Formula & Space group & Method & Result \\
\hline
In3AlGaP2As3 & Pm & HSE06 hybrid DFT & mean nearest-neighbour (NN) distance of gallium for a coordination number of 4 2.490 Å; mean nearest-neighbour (NN) distance of aluminum for a coordination number of 4 2.482 Å \\
thallium gallium sulfide (TlGaS$_2$) & I222, No. 23 & r2SCAN meta-GGA & mean nearest-neighbour (NN) distance of gallium for a coordination number of 4 2.724 Å \\
GaAl$_3$Ba$_2$Se$_8$ & Pm, No. 6 & r2SCAN meta-GGA & mean nearest-neighbour (NN) distance of gallium for a coordination number of 4 2.423 Å; mean nearest-neighbour (NN) distance of aluminum for a coordination number of 4 2.402 Å \\
Ga$_3$AlAs$_3$Sb & Cm, No. 8 & HSE06 hybrid DFT & mean nearest-neighbour (NN) distance of gallium for a coordination number of 4 2.510 Å; mean nearest-neighbour (NN) distance of aluminum for a coordination number of 4 2.516 Å \\
Mg2AlGa3Te8 & C2 & HSE06 hybrid DFT & mean nearest-neighbour (NN) distance of gallium for a coordination number of 4 2.640 Å; mean nearest-neighbour (NN) distance of aluminum for a coordination number of 4 2.628 Å \\
ordered In$_{0.5}$Ga$_{0.5}$As & Cmmm, No. 65 & HSE06 hybrid DFT & mean nearest-neighbour (NN) distance of gallium for a coordination number of 4 2.483 Å \\
InGaAl4Se6 & Cm & HSE06+D3 & mean nearest-neighbour (NN) distance of gallium for a coordination number of 4 2.495 Å; mean nearest-neighbour (NN) distance of indium for a coordination number of 4 2.642 Å \\
InGaSbBi & I212121 & r2SCAN meta-GGA & mean nearest-neighbour (NN) distance of gallium for a coordination number of 4 2.732 Å \\
GaPd$_2$S$_3$ & Cm, No. 8 & r2SCAN meta-GGA & mean nearest-neighbour (NN) distance of gallium for a coordination number of 4 2.315 Å \\
GaAl$_2$In$_2$P$_4$As & Imm2, No. 44 & r2SCAN meta-GGA & mean nearest-neighbour (NN) distance of gallium for a coordination number of 4 2.406 Å \\
AlGa$_3$InP$_3$As$_2$ & C222, No. 21 & HSE06 hybrid DFT & mean nearest-neighbour (NN) distance of gallium for a coordination number of 4 2.408 Å \\
GaAl$_3$In$_2$P$_6$ & Cm, No. 8 & r2SCAN meta-GGA & mean nearest-neighbour (NN) distance of gallium for a coordination number of 4 2.450 Å; mean nearest-neighbour (NN) distance of aluminum for a coordination number of 4 2.449 Å \\
Ga$_3$AlMg$_4$S$_{10}$ & Cm, No. 8 & r²SCAN+D3(BJ) & mean nearest-neighbour (NN) distance of gallium for a coordination number of 4 2.303 Å; mean nearest-neighbour (NN) distance of aluminum for a coordination number of 4 2.278 Å \\
Al$_6$GaIn$_3$As$_6$Sb$_4$ & C2, No. 5 & HSE06 hybrid DFT & mean nearest-neighbour (NN) distance of gallium for a coordination number of 4 2.490 Å; mean nearest-neighbour (NN) distance of indium for a coordination number of 4 2.639 Å \\
In2GaAlPAs3 & Fmm2 & r2SCAN meta-GGA & mean nearest-neighbour (NN) distance of gallium for a coordination number of 4 2.446 Å \\
Ga$_2$Al$_2$In$_2$Te$_5$Se & Cm, No. 8 & HSE06+D3 & mean nearest-neighbour (NN) distance of gallium for a coordination number of 4 2.595 Å; mean nearest-neighbour (NN) distance of aluminum for a coordination number of 4 2.655 Å \\